Simulation summary

* tetragonal Y7Sn3C2 in I4/mmm: r²SCAN+rVV10 volume 24.7 Å³/atom
* LaMg3Rh in P21/m, (11-1) surface: r2SCAN work function 2.71 eV
* rhombohedral Ga12Al4AsP15 in R3m: r²SCANh total magnetic moment per atom 0.00 Bohr magnetons per atom
* monoclinic InAl2Sb3 (010) in Cc: r2SCAN VBM depth below vacuum 4.96 eV
* rhombohedral Dy4Cu3Ga (0001) in R-3m: r2SCAN surface formation energy 1.28 J m⁻²
* trigonal La12Ag3MgGaGe3S28 in P3, spin-unpolarized: r²SCANh ΔH_f -1.88 eV atom⁻¹
* rhombohedral Th2Zn2Te (0001) in R-3m: r2SCAN r²SCAN adsorption energy E_ads of molecularly adsorbed H2 -0.19 eV
* tetragonal Bi2PdO4 in P4/ncc: G0W0 with spin-orbit coupling calculated E_g 1.19 eV
* orthorhombic Tb3ThN4 (010) in Cmmm: r2SCAN surface formation energy 1.13 J m⁻²
* tetragonal CuIn3P2Te2 in P-4m2: HSE06+D3 total magnetic moment per atom 0.00 Bohr magnetons per atom
* β-Ga2O3 in C2/m, Mg on Ga's site: the study of a defect in DD-RSH-CAM (with r²SCAN's lattice and size correction) donor ionisation energy E_C − E_D calculated with DD-RSH-CAM 4.42 eV, E_A − E_VBM of the defect (DD-RSH-CAM) 2.20 eV, deepest defect level from the nearest band edge (DD-RSH-CAM) 2.20 eV
* monoclinic Ag2HgSnTe2S2 in C2: HSE06 with spin-orbit coupling where it matters, averaged at 300 K, over all directions direction-averaged hole mass from HSE06 0.51 m_e